Formula & Case & Method & Remark & Nuclear quadrupole coupling constant C_Q of ¹⁷O [MHz] \\
\hline
amorphous InGaZnO4 of low density (5.24 g/cm³) & O atom (bonded to 2 Ga and 1 Zn; 3.14 Å from the defect) at an O vacancy holding one H (charge -1; as H on metal; the missing O was bonded to 2 In, 1 Ga and 1 Zn; nearest metals Zn at 1.8 Å, Ga at 1.9 Å, In at 2.0 Å, In at 2.6 Å and In at 3.8 Å) & LAK on r2SCAN geometries & such values missed their lab check; a learned potential made the glass; it may ionize in a larger cell; metals trap two of the electrons, and in HSE06 such forms are almost never as stable as charge +1 & 4.53 \\